Compound	System	Functional	Remark	Isotropic hyperfine interaction with the indium-115 nucleus [MHz]	A_min(¹¹⁵In) (hyperfine principal value of smallest magnitude) [MHz]	Middle eigenvalue of the In-115 hyperfine matrix (ordered by magnitude) [MHz]	Principal ¹¹⁵In hyperfine coupling constant of greatest magnitude [MHz]
InGaZnO4 with an amorphous structure	In atom (neighbours O at 2.11, 2.14, 2.17, 2.20 and 2.26 Å; nearest metal In at 3.22 Å; 4.85 Å from the defect) at an O vacancy (charge +1; the missing O was bonded to 2 In, 1 Ga and 1 Zn; nearest metals Ga at 1.7 Å, In at 2.4 Å, Zn at 2.6 Å, In at 2.8 Å and Zn at 3.2 Å)	r2SCAN	not checked against measurements; a learned potential made the glass; this method's Ga and In couplings were 30 to 70% too small in two measured radicals; the isotropic part lacks core polarization; this form is never the stable one in HSE06	110	108	109	114
amorphous In-Zn-O with In:Zn = 1:2	In atom (neighbours O at 2.11, 2.14, 2.16, 2.20, 2.22 and 2.28 Å; nearest metal Zn at 2.92 Å; 2.82 Å from the defect) at interstitial H (charge 0; as H on metal; nearest metals Zn at 1.7 Å, In at 2.0 Å, Zn at 2.3 Å, In at 2.8 Å and In at 2.9 Å)	LAK on r²SCAN geometries	a learned potential made the glass; the structure isn't a minimum in HSE06; the isotropic part lacks core polarization; this form is never the stable one in HSE06	-47.2	-46.3	-47.2	-48.0
a-InGaZnO (In:Ga:Zn = 5:1:6)	In atom (neighbours O at 2.05, 2.06, 2.07 and 2.10 Å; nearest metal Ga at 3.16 Å; 2.16 Å from the defect) at an O vacancy (charge +1; the missing O was bonded to 2 In and 2 Zn; nearest metals In at 2.0 Å, Zn at 2.1 Å, In at 2.2 Å, Zn at 2.6 Å and Ga at 3.6 Å)	r2SCAN	not checked against measurements; a learned potential made the glass; this method's Ga and In couplings were 30 to 70% too small in two measured radicals; the isotropic part lacks core polarization; this form is never the stable one in HSE06	271	262	263	289
amorphous In-Ga-O with In:Ga = 3:1	In atom (neighbours O at 2.13, 2.15, 2.16, 2.16, 2.17 and 2.60 Å; nearest metal Ga at 2.97 Å; 4.24 Å from the defect) at an O vacancy (charge +1; the missing O was bonded to 2 In and 1 Ga; nearest metals Ga at 1.8 Å, In at 2.1 Å, In at 2.7 Å, In at 2.9 Å and In at 3.7 Å)	HSE06 on r²SCAN geometries	not checked against measurements; a learned potential made the glass; this method's Ga and In couplings were 30 to 70% too small in two measured radicals; the isotropic part lacks core polarization; this form is never the stable one in HSE06	62.7	61.2	61.3	65.5
a-InGaZnO (In:Ga:Zn = 1:1:2)	In atom (neighbours O at 2.06, 2.15, 2.19, 2.23, 2.25 and 2.34 Å; nearest metal Zn at 3.01 Å; 4.73 Å from the defect) at an O vacancy (charge +1; the missing O was bonded to 2 In and 2 Zn; nearest metals In at 2.0 Å, Zn at 2.0 Å, In at 2.5 Å, Zn at 2.6 Å and Zn at 3.5 Å)	LAK on r²SCAN geometries	not checked against measurements; a learned potential made the glass; the isotropic part lacks core polarization; this form is never the stable one in HSE06	43.5	42.9	43.3	44.4
amorphous In-Ga-Zn oxide (In:Ga:Zn = 2:3:1)	In atom (neighbours O at 2.06, 2.10, 2.10, 2.12 and 2.27 Å; nearest metal Zn at 2.99 Å; 5.24 Å from the defect) at an O vacancy (charge +1; the missing O was bonded to 2 Ga and 1 Zn; nearest metals Ga at 1.8 Å, Zn at 2.1 Å, Ga at 2.2 Å, Zn at 2.8 Å and Ga at 3.2 Å)	r2SCAN	not checked against measurements; a learned potential made the glass; it may ionize in a larger cell; this method's Ga and In couplings were 30 to 70% too small in two measured radicals; the isotropic part lacks core polarization; this form is never the stable one in HSE06	167	163	163	176
amorphous In-Ga-O with In:Ga = 1:2	In atom (neighbours O at 2.08, 2.09, 2.23, 2.28, 2.30 and 2.38 Å; nearest metal In at 3.03 Å; 4.56 Å from the defect) at an O vacancy (charge +1; the missing O was bonded to 2 In and 1 Ga; nearest metals Ga at 1.9 Å, In at 2.7 Å, Ga at 3.0 Å, Ga at 3.2 Å and In at 3.2 Å)	LAK on r²SCAN geometries	not checked against measurements; a learned potential made the glass; it may ionize in a larger cell; the isotropic part lacks core polarization; this form is never the stable one in HSE06	66.4	65.8	65.9	67.6
amorphous In-Ga-O with In:Ga = 1:1	In atom (neighbours O at 2.05, 2.11, 2.24 and 2.26 Å; nearest metal Ga at 2.93 Å; 1.87 Å from the defect) with the most spin in its sphere at an O vacancy (charge +1; the missing O was bonded to 3 In and 1 Ga; nearest metals In at 1.9 Å, In at 2.1 Å, Ga at 2.4 Å, In at 2.6 Å and In at 3.8 Å)	r2SCAN	not checked against measurements; a learned potential made the glass; this method's Ga and In couplings were 30 to 70% too small in two measured radicals; the isotropic part lacks core polarization; this form is never the stable one in HSE06	3126	3034	3037	3307
a-InGaZnO (In:Ga:Zn = 4:2:3)	In atom (neighbours O at 2.15, 2.17 and 2.18 Å; H at 1.96 Å; nearest metal In at 2.99 Å; 1.79 Å from the defect) with the most spin in its sphere at an O vacancy holding one H (charge 0; as H on metal; the missing O was bonded to 2 In and 1 Zn; nearest metals In at 1.8 Å, Zn at 2.0 Å, In at 2.2 Å, In at 3.5 Å and Ga at 3.5 Å)	HSE06 on r²SCAN geometries	not checked against measurements; a learned potential made the glass; it may ionize in a larger cell; this method's Ga and In couplings were 30 to 70% too small in two measured radicals; the isotropic part lacks core polarization; this form is never the stable one in HSE06	2509	2430	2442	2656
a-InGaZnO (In:Ga:Zn = 3:1:1)	In atom (neighbours O at 2.08, 2.12, 2.22 and 2.33 Å; nearest metal Zn at 3.25 Å; 2.24 Å from the defect) with the most spin in its sphere at an O vacancy (charge +1; the missing O was bonded to 4 In; nearest metals In at 2.2 Å, In at 2.2 Å, In at 2.3 Å, In at 2.3 Å and Ga at 3.8 Å)	r2SCAN	not checked against measurements; a learned potential made the glass; it may ionize in a larger cell; this method's Ga and In couplings were 30 to 70% too small in two measured radicals; the isotropic part lacks core polarization; this form is never the stable one in HSE06	3862	3770	3774	4040